near-interface Zn_Si in an a-SiO₂/a-InGaZnO₄ stack, a-SiO₂ side, 1.1 Å from interface 1, site with 4 O nearest neighbors / DFT-HSE06 (remark: one site in one model; involves a charge at which the stack's own anions bond to each other; not converged with the cell's size; this method missed its lab check) / E_t − E_v (+2/+1), a-InGaZnO₄ 0.07 eV / E_c − E(+2/+1), amorphous InGaZnO₄ 2.56 eV / E_t − E_v (+2/+1), a-SiO₂ 0.52 eV / E_c − E(+2/+1), amorphous SiO₂ 6.96 eV